Calculated properties

[RPBE//rev-vdW-DF2] Ru(acac)2(CO)₂* → Ru(CH₃C(O)CHC(CH₂)O)(acac)(CO)₂* + H* on Zn-modified Ru(0001) (Zn coverage 15.7 nm⁻²), 1.59 nm² cell, acac: acetylacetonate (remark: it binds differently on the clean surface): transition-state energy relative to that on the clean surface, both referenced to the gas phase = 2.59 eV
[r²SCAN-D4/SMD//B3LYP-D4] aqueous cleavage of the Ge-O bond of GeH(GeH3)2-OH (a cluster model of germanium) by acid hydrolysis with H3O⁺, 1 M etchant, 3 more waters treated explicitly, associative channel (remark: this method missed its lab check; rough, as its top isn't a saddle): free energy of activation ΔG_act (25 °C, max. rise from reactants or any prior minimum) = 31.0 kJ mol⁻¹, log10 k (Eyring, per bond, k in s⁻¹, 25 °C, 1 M etchant) = 7.4
[r²SCAN ΔSCF on r²SCAN+rVV10 geometries] bare GaN (101̄0) substrate, C atom (bonded to O and Co, and to N of the surface) of intact adsorbed CoCp(CO)2, adsorbed at a surface density of 1.01 × 10¹⁴ per cm² (remark: not checked against measurements): initial-state part of the C 1s shift (relative to C bonded to O and Co in gaseous CoCp(CO)2) = 1.10 eV
[binary-encounter-Bethe (BEB) theory on G0W0 levels//ωB97X-D3(BJ)] gaseous PMe2Ph, name: dimethyl(phenyl)phosphine (remark: not checked against measurements): total EI cross section (70 eV) = 24.6 Å², total EI cross section (100 eV) = 23.5 Å², total EI cross section (200 eV) = 18.2 Å², total EI cross section (500 eV) = 10.5 Å², total EI cross section (1000 eV) = 6.31 Å²
[rev-vdW-DF2] α-cristobalite SiO2(101) with 4.9 single silanols per nm², band of the Hf-O stretch of O bonded to Hf and Y (one mode per cell) at the reacting site after the step Y-O-H* + HfCl4 → Y-O-HfCl3* + HCl (earlier: YCp3 binds at O-H and loses Cp as CpH, then H2O replaces the grafted group's Cp with OH, releasing CpH (twice)), 1.6 nm² cell (remark: not checked against measurements; one OH had gained or lost an atom beforehand, which the equation doesn't show; the product may have lower forms): IR intensity per cell with the field normal to the surface = 120 km/mol
[optB88-vdW//rev-vdW-DF2] the reaction NiCp(NO)* → Ni(cyclo[CCHCHCHCH])(NO)* + H* on Al/Ni-terminated NiAl(110) precovered with 22.4 Ni per nm², 0.94 nm² cell (remark: the same calculation in rev-vdW-DF2 missed its lab check on clean surfaces' barriers; the surface itself rearranges; the layer rearranges into a higher form than its reference, and a lower one may exist; an adsorbed state may be short-lived): barrier height from the adsorbed reactant to the transition state = 0.89 eV
[DFT-r2SCAN] amorphous oxide of Ga and Zn in the atomic ratio 2:1, O atom (bonded to 2 Ga and 1 Zn; to 3 Ga without the defect; 2.61 Å from the defect) at an O vacancy with one H 2.5 Å away (charge -1; as H on metal; the missing O was bonded to 2 Ga and 2 Zn; the metals nearest to the vacant site are Zn at 1.6 Å, Ga at 2.1 Å, Ga at 2.2 Å, Zn at 2.4 Å and Ga at 3.6 Å) (remark: not checked against measurements; a learned potential made the glass; metals trap two of the electrons; without the cell's charged background, about 0.2 eV higher per unit of positive charge; with the core hole its sign may differ): initial-state O 1s core-level binding energy shift relative to the O average in the defect-free film = -0.47 eV, defect-induced initial-state shift in the O 1s binding energy of the same atom = 0.06 eV
[binary-encounter-Bethe (BEB) theory on G0W0 levels//ωB97X-D3(BJ)] gaseous CH2NMe2, name: dimethylaminomethyl radical (remark: not checked against measurements): total EI cross section (50 eV) = 10.9 Å², total EI cross section (70 eV) = 11.5 Å², total EI cross section (100 eV) = 11.2 Å², total EI cross section (200 eV) = 8.82 Å², total EI cross section (500 eV) = 5.15 Å², total EI cross section (1000 eV) = 3.11 Å²